We ran LDA on an antiparallel bilayer of HfS2 on H-MoTe2 in AbA CbA stacking (site letters run upward, cations lowercase and anions uppercase, layers constrained to equal in-plane lattice constants) (remark: not checked against measurements; rough, as the gap is nearly or fully closed) and found that its energy relative to AbA BaC stacking is -22.55 meV per unit cell, its interlayer spacing between the facing atomic planes is 2.992 Å, its electrostatic potential step (vacuum above minus below) is -389.3 mV, its interlayer shear mode of rigid layers is 18.4 cm-1 and its interlayer breathing mode of rigid layers is 31.6 cm-1. When an antiparallel bilayer of MgCl2 on H-MoTe2 midway between AbA BaC and AbA CbA stacking (sites lettered from the bottom, anions in capitals, strained to a common lattice) is calculated with r2SCAN+rVV10 (remark: not checked against measurements), the energy relative to AbA BaC stacking is 12.77 meV per unit cell, the interlayer spacing between the facing atomic planes is 3.577 Å and the electrostatic potential step (vacuum above minus below) is 145.1 mV. When monolayer SnS₂ on monolayer H-MoTe₂ in antiparallel AbA AcB stacking (site letters run upward, cations lowercase and anions uppercase, layers constrained to equal in-plane lattice constants) is calculated with LDA (remark: not checked against measurements), the energy relative to AbA BaC stacking is 97.70 meV per unit cell, the interlayer spacing between the facing atomic planes is 3.864 Å and the electrostatic potential step (vacuum above minus below) is -118.0 mV. We ran r2SCAN+rVV10 on an antiparallel bilayer of PtS2 on H-MoTe2 with its upper layer shifted 7/12 of the cell's long diagonal from AbA AcB stacking (sites lettered from the bottom, anions in capitals, strained to a common lattice, AbA BaC is at 1/3) (remark: not checked against measurements) and found that its energy relative to AbA BaC stacking is 21.67 meV per unit cell, its interlayer spacing between the facing atomic planes is 3.329 Å and its electrostatic potential step (vacuum above minus below) is -276.4 mV. We ran r2SCAN+rVV10 on a bilayer of PtSSe (S-Pt-Se from the bottom) on H-MoTe2 midway between AbA BaC and AbA CbA stacking (site letters run upward, cations lowercase and anions uppercase, layers constrained to equal in-plane lattice constants) (remark: not checked against measurements) and found that its energy relative to AbA BaC stacking is 23.47 meV per unit cell, its interlayer spacing between the facing atomic planes is 3.335 Å and its electrostatic potential step (vacuum above minus below) is 422.7 mV. We ran optB86b-vdW on an antiparallel bilayer of CdI2-type ZnCl2 on H-MoTe2 in AbA AcB stacking (site letters run upward, cations lowercase and anions uppercase, layers constrained to equal in-plane lattice constants) (remark: not checked against measurements; sensitive to the choice of valence shells) and found that its energy relative to AbA BaC stacking is 54.84 meV per unit cell and its interlayer spacing between the facing atomic planes is 3.889 Å.